Compound; Case; Functional; Remark; ¹⁷O quadrupole coupling C_Q (eQV_zz/h) [MHz]
InGaZnO4 in the amorphous state; "O atom (bonded to 1 In, 1 Ga and 2 Zn; 3.55 Å from the defect) at an O vacancy holding two H (charge +2; as one H on metal and a hydroxyl; the missing O was bonded to 1 In, 1 Ga and 1 Zn; nearest metals Ga at 1.8 Å, In at 2.4 Å, Zn at 2.5 Å, Zn at 3.0 Å and Ga at 3.6 Å)"; HSE06 on r²SCAN geometries; "such values missed their lab check; a learned potential made the glass"; 1.86